Calculated properties

* amorphous In-Ga oxide (In:Ga = 1:1), O atom (bonded to 1 In and 2 Ga; 3.18 Å from the defect) at interstitial H (charge +1; as a hydroxyl; nearest metals Ga at 2.4 Å, In at 2.7 Å, Ga at 2.8 Å, In at 2.9 Å and In at 3.1 Å): LAK on r2SCAN geometries (remark: such values missed their lab check; a learned potential made the glass; includes a lasting rearrangement of the glass) oxygen-17 quadrupolar coupling C_Q 3.65 MHz
* amorphous InGaZnO4 of low density (5.53 g/cm³), O atom (bonded to 2 In and 2 Ga; 3.94 Å from the defect) at an O vacancy holding one H (charge -1; as H on metal; the missing O was bonded to 1 In and 2 Zn; nearest metals Zn at 1.2 Å, In at 1.9 Å, Zn at 2.1 Å, Ga at 3.1 Å and Zn at 3.7 Å): HSE06 on r2SCAN geometries (remark: such values missed their lab check; a learned potential made the glass; metals trap two of the electrons, and in HSE06 such forms are almost never as stable as charge +1; includes a lasting rearrangement of the glass) oxygen-17 quadrupolar coupling C_Q -2.53 MHz
* a-InGaZnO (In:Ga:Zn = 1:1:2), O atom (bonded to 2 In and 2 Zn; 3.92 Å from the defect) at an O vacancy holding one H (charge -1; as H on metal; the missing O was bonded to 2 Ga and 1 Zn; nearest metals In at 1.8 Å, Zn at 2.1 Å, Ga at 2.7 Å, In at 3.0 Å and Ga at 3.1 Å): LAK on r2SCAN geometries (remark: such values missed their lab check; a learned potential made the glass; it may ionize in a larger cell; metals trap two of the electrons, and in HSE06 such forms are almost never as stable as charge +1) oxygen-17 quadrupolar coupling C_Q 1.03 MHz
* In2O3 in the amorphous phase, O atom (neighbours In at 2.09 Å (which has 5 O), In at 2.12 Å (6 O), In at 2.17 Å (6 O), In at 2.30 Å (5 O); 2.61 Å from the defect) at interstitial H (charge -1; as H on metal; nearest metals In at 1.9 Å, In at 2.0 Å, In at 2.9 Å, In at 3.1 Å and In at 3.1 Å): HSE06 on r2SCAN geometries (remark: such values missed their lab check; a learned potential made the glass; usually not the lowest form at this charge) oxygen-17 quadrupolar coupling C_Q -3.66 MHz, EFG asymmetry parameter η 0.74
* a-InGaZnO (In:Ga:Zn = 4:2:3), O atom (bonded to 1 In and 2 Ga; 3.34 Å from the defect) at an O vacancy (charge +2; the missing O was bonded to 2 In, 1 Ga and 1 Zn; nearest metals Zn at 2.0 Å, In at 2.2 Å, Ga at 2.3 Å, In at 2.6 Å and Zn at 3.1 Å): HSE06 on r2SCAN geometries (remark: such values missed their lab check; a learned potential made the glass) oxygen-17 quadrupolar coupling C_Q 6.63 MHz
* Ga2O3 in the amorphous phase, O atom (bonded to 3 Ga; 2.91 Å from the defect) at an O vacancy holding one H (charge +1; as H on metal; the missing O was bonded to 3 Ga; nearest metals Ga at 1.7 Å, Ga at 2.0 Å, Ga at 2.0 Å, Ga at 2.9 Å and Ga at 3.1 Å): LAK on r2SCAN geometries (remark: such values missed their lab check; a learned potential made the glass) oxygen-17 quadrupolar coupling C_Q 5.19 MHz
* a-InGaZnO (In:Ga:Zn = 2:2:1), O atom (bonded to 1 In and 2 Ga at 1.86 to 2.12 Å), quenched structure 8, no defects: r2SCAN with semicore states (remark: such values missed their lab check; a learned potential made the glass) oxygen-17 quadrupolar coupling C_Q 4.54 MHz
* a-InGaZnO (In:Ga:Zn = 2:1:1), O atom (bonded to 2 In and 1 Ga at 1.82 to 2.23 Å), quenched structure 1, no defects: HSE06 on r2SCAN geometries (remark: such values missed their lab check; a learned potential made the glass) oxygen-17 quadrupolar coupling C_Q 4.66 MHz
* a-InGaO (In:Ga = 3:1), O atom (bonded to 4 In; 3.58 Å from the defect) at interstitial H (charge +1; as a hydroxyl; nearest metals In at 2.4 Å, Ga at 2.6 Å, In at 2.7 Å, In at 2.9 Å and Ga at 3.2 Å): r2SCAN (remark: such values missed their lab check; a learned potential made the glass) oxygen-17 quadrupolar coupling C_Q 4.09 MHz, EFG asymmetry parameter η 0.67
* a-InGaZnO (In:Ga:Zn = 2:1:2), O atom (bonded to 1 In, 1 Ga and 1 Zn at 1.88 to 2.09 Å), quenched structure 1, no defects: r2SCAN (remark: such values missed their lab check; a learned potential made the glass) oxygen-17 quadrupolar coupling C_Q 4.30 MHz, EFG asymmetry parameter η 0.59
* a-InGaO (In:Ga = 1:2), O atom (bonded to 1 In and 2 Ga; 2.81 Å from the defect) at interstitial H (charge -1; as a hydroxyl; nearest metals Ga at 2.4 Å, In at 2.5 Å, In at 2.8 Å, Ga at 2.9 Å and Ga at 3.0 Å): HSE06 on r2SCAN geometries (remark: such values missed their lab check; a learned potential made the glass; it may ionize in a larger cell; metals trap two of the electrons, and in HSE06 such forms are almost never as stable as charge +1) oxygen-17 quadrupolar coupling C_Q 5.41 MHz
* a-InGaZnO (In:Ga:Zn = 1:1:4), O atom (bonded to 2 In and 2 Zn at 2.08 to 2.18 Å), quenched structure 2, no defects: LAK on r2SCAN geometries (remark: such values missed their lab check; a learned potential made the glass; the sign means little, as η is near 1) oxygen-17 quadrupolar coupling C_Q 1.98 MHz